Task: estimate the DFT (PBEsol) result for Y-doped antipolar orthorhombic Pbca ZrO2 with 6.25% Y on the cation sites and 1.56% charge-compensating O vacancies on the O sites (polar-phase (111) in-plane lattice, ε∥ = +3%, this phase in its lowest-energy epitaxial orientation, single quasirandom Zr30Y2O63 supercell) (remark: not checked against measurements).
Answer: shortest pseudocubic lattice parameter 5.116 Å, median of the three pseudocubic lattice parameters 5.156 Å and longest pseudocubic lattice parameter 5.307 Å

Task: estimate the DFT-LDA result for tetragonal (P42/nmc) ZrO2 with Lu on 3.12% of the cation sites and Nb on 3.12% of the cation sites (stress-free, one quasi-random Zr30LuNbO64 cell) (remark: not checked against measurements).
Answer: shortest pseudocubic lattice parameter 5.032 Å, median of the three pseudocubic lattice parameters 5.037 Å and longest pseudocubic lattice parameter 5.110 Å

Q: What does DFT (PBEsol) give for monoclinic (P21/c) Hf0.5Zr0.5O2 with Sn on 6.25% of the cation sites (clamped to the polar phase's (001) plane at -2% biaxial strain, in its own lowest orientation, one quasi-random Hf15Zr15Sn2O64 cell) (remark: not checked against measurements)?
A: The shortest pseudocubic lattice parameter is 4.932 Å, the median of the three pseudocubic lattice parameters is 5.143 Å and the longest pseudocubic lattice parameter is 5.361 Å.

Task: estimate the DFT-LDA result for tetragonal (P42/nmc) Hf0.5Zr0.5O2 with La on 6.25% of the cation sites and Ta on 6.25% of the cation sites (clamped to the polar phase's (001) plane at -2% biaxial strain, in its own lowest orientation, one quasi-random Hf14Zr14La2Ta2O64 cell) (remark: not checked against measurements).
Answer: shortest pseudocubic lattice parameter 4.934 Å, median of the three pseudocubic lattice parameters 5.112 Å and longest pseudocubic lattice parameter 5.149 Å

Task: estimate the r2SCAN meta-GGA result for polar Pca2₁ Hf0.5Zr0.5O2 containing Mg on 3.12% of cation sites together with compensating O-site vacancies on 1.56% of O sites (polar-phase (111) in-plane lattice, ε∥ = +2%, this phase in its lowest-energy epitaxial orientation, single quasirandom Zr16Hf15MgO63 supercell) (remark: not checked against measurements).
Answer: shortest pseudocubic lattice parameter 5.095 Å, median of the three pseudocubic lattice parameters 5.117 Å and longest pseudocubic lattice parameter 5.311 Å

Task: estimate the r²SCAN+rVV10 result for tetragonal (P42/nmc) Hf0.5Zr0.5O2 with Ca on 6.25% of the cation sites and compensating vacancies on 3.12% of the O sites (clamped to the polar phase's (111) plane at 0% biaxial strain, in its own lowest orientation, one quasi-random Hf15Zr15Ca2O62 cell) (remark: not checked against measurements; the tetragonal cell is distorted, and is tetragonal only on average).
Answer: shortest pseudocubic lattice parameter 5.093 Å, median of the three pseudocubic lattice parameters 5.104 Å and longest pseudocubic lattice parameter 5.180 Å

Q: What does DFT (PBEsol) give for the P21/c monoclinic phase of ZrO2 with Er dopants at 6.25% of cation sites and charge-neutralizing O vacancies at 1.56% of sites (polar-phase (001) in-plane lattice, ε∥ = 0%, this phase in its lowest-energy epitaxial orientation, single quasirandom Zr30Er2O63 supercell) (remark: not checked against measurements)?
A: The shortest pseudocubic lattice parameter is 5.064 Å, the median of the three pseudocubic lattice parameters is 5.265 Å and the longest pseudocubic lattice parameter is 5.311 Å.

Task: estimate the DFT-LDA result for antipolar o-ZrO2 (Pbca) with Ti substituted at 6.25% of the cation sites (polar-phase (111) in-plane lattice, ε∥ = +2%, this phase in its lowest-energy epitaxial orientation, single quasirandom Zr30Ti2O64 supercell) (remark: not checked against measurements).
Answer: shortest pseudocubic lattice parameter 5.017 Å, median of the three pseudocubic lattice parameters 5.052 Å and longest pseudocubic lattice parameter 5.239 Å

Q: What does r2SCAN meta-GGA give for monoclinic (P21/c) ZrO2 with La on 12.5% of the cation sites and compensating vacancies on 3.12% of the O sites, with the dopants clustered on neighbouring sites (fully relaxed Zr28La4O62 supercell) (remark: not checked against measurements; a more distorted form of the stress-free monoclinic phase is lower)?
A: The shortest pseudocubic lattice parameter is 5.222 Å, the median of the three pseudocubic lattice parameters is 5.256 Å and the longest pseudocubic lattice parameter is 5.412 Å.

Q: What does r2SCAN meta-GGA give for Si-substituted Pca2₁ ZrO2, 6.25% of cation sites (polar-phase (111) in-plane lattice, ε∥ = -2%, this phase in its lowest-energy epitaxial orientation, single quasirandom Zr30Si2O64 supercell) (remark: not checked against measurements; the best-oriented polar phase is strongly distorted)?
A: The shortest pseudocubic lattice parameter is 5.028 Å, the median of the three pseudocubic lattice parameters is 5.054 Å and the longest pseudocubic lattice parameter is 5.288 Å.

Task: estimate the r²SCAN+rVV10 result for monoclinic (P21/c) ZrO2 with In on 6.25% of the cation sites and Nb on 6.25% of the cation sites (stress-free, one quasi-random Zr28In2Nb2O64 cell) (remark: not checked against measurements).
Answer: shortest pseudocubic lattice parameter 5.118 Å, median of the three pseudocubic lattice parameters 5.225 Å and longest pseudocubic lattice parameter 5.282 Å

Task: estimate the DFT-LDA result for t-Hf0.5Zr0.5O2 (space group P42/nmc) co-doped with 6.25% La and 3.12% Ce on cation sites plus 1.56% compensating V_O per O site (stress-free, Zr15Hf14La2CeO63 SQS supercell, one configuration) (remark: not checked against measurements).
Answer: shortest pseudocubic lattice parameter 5.066 Å, median of the three pseudocubic lattice parameters 5.084 Å and longest pseudocubic lattice parameter 5.116 Å

Task: estimate the DFT (PBEsol) result for tetragonal (P42/nmc) Hf0.5Zr0.5O2 with uncompensated O vacancies on 3.12% of the O sites (stress-free, Hf16Zr16O62 SQS supercell, one configuration) (remark: not checked against measurements).
Answer: shortest pseudocubic lattice parameter 5.051 Å, median of the three pseudocubic lattice parameters 5.052 Å and longest pseudocubic lattice parameter 5.163 Å

Task: estimate the DFT (PBEsol) result for non-polar orthorhombic (Pbcn) HfO2 with Si on 6.25% of the cation sites, with the dopants filling adjacent cation planes in turn, normal to the polar phase's c axis (fully relaxed Hf30Si2O64 supercell) (remark: not checked against measurements).
Answer: shortest pseudocubic lattice parameter 4.881 Å, median of the three pseudocubic lattice parameters 5.134 Å and longest pseudocubic lattice parameter 5.659 Å

Q: What does DFT (PBEsol) give for monoclinic Hf0.5Zr0.5O2, space group P21/c, with Ge substituted on 6.25% of the cation sublattice (polar-phase (111) in-plane lattice, ε∥ = -1%, this phase in its lowest-energy epitaxial orientation, single quasirandom Hf15Zr15Ge2O64 supercell) (remark: not checked against measurements; the monoclinic phase is strongly distorted)?
A: The shortest pseudocubic lattice parameter is 5.042 Å, the median of the three pseudocubic lattice parameters is 5.145 Å and the longest pseudocubic lattice parameter is 5.361 Å.

Task: estimate the DFT-LDA result for the P21/c monoclinic phase of HfO2 with Sc dopants at 6.25% of cation sites and charge-neutralizing O vacancies at 1.56% of sites (polar-phase (001) in-plane lattice, ε∥ = +3%, this phase in its lowest-energy epitaxial orientation, single quasirandom Hf30Sc2O63 supercell) (remark: not checked against measurements).
Answer: shortest pseudocubic lattice parameter 5.033 Å, median of the three pseudocubic lattice parameters 5.126 Å and longest pseudocubic lattice parameter 5.329 Å